DFT results

La<sub>5</sub>Ge<sub>3</sub> (space group P6<sub>3</sub>/mcm)
functional: PBE+D3
lattice constant a: 8.949 Å
lattice constant c: 6.773 Å
experiment: a = 8.96, c = 6.8 Å (hexagonal)

Mg<sub>48</sub>Si<sub>34</sub>O<sub>147</sub>H<sub>62</sub> (space group Pm)
functional: PBE0
formation energy: -2.37 eV per atom
experiment: formation enthalpy = -71425 kJ/mol, or -2.5439 eV/atom (antigorite, 298.15 K)